Computed values

PTe2Ti2 (R-3m), ultrathin sheet, 1 layer by r2SCAN+D3(BJ) => enthalpy of formation -0.99 eV per atom
wurtzite GaN (P63mc), (10-10) surface, 11.2 Å film by PBE+D3(BJ) (remark: doubtful: it includes the strain energy of another functional's geometry) => surface energy 1.91 J m⁻²
L12 MnNi3 (Pm-3m), (111) surface, 6.2 Å film by PBE => electron work function 4.76 eV
Pd, film with its surfaces parallel to the (001) planes, about 10 Å thick, with Cu for the outermost Pd by PBE => average nearest-neighbor distance 2.635 Å, out-of-plane distance between the outermost atoms 7.372 Å, nearest-neighbor distance between a substituted site and the rest of the film 2.597 Å
TiMo (Cmmm), (100) surface, 9.5 Å film by PBE => surface energy 2.44 J m⁻²
CoNiO4 (P2/m), ultrathin sheet, 3 layers by PBEsol => electron work function 7.65 eV
ordered Cd0.4Zn0.6S0.6Se0.4 (R3m), (11-20)-oriented surface, 3.9 Å film by PBEsol => electron affinity χ 3.43 eV
ordered TaW0.5Mo0.5 (C2/m) by MACE-MPA-0 (machine-learned potential) => incompressibility 277 GPa
orthorhombic GePd, (010)-oriented surface, 3.6 Å film by PBE => average nearest-neighbor distance 2.546 Å, film thickness measured between the outermost atomic centers 2.689 Å, closest atom–atom distance 2.546 Å
HfN4Sc3 (Pm-3m) by r2SCAN => mean atomic volume 11.4 Å3/atom
FH2La (P6/mmm), O_H center, 12.5% O by PBE (remark: doubtful) => total spin magnetic moment of the cell 0.125 Bohr magnetons, largest atomic spin magnetic moment 0.048 Bohr magnetons
ordered Sn0.25Si0.75 (P3m1), (11-20)-oriented surface, 10.0 Å film, hydrogen-capped by r2SCAN => E_vac − E_VBM 4.68 eV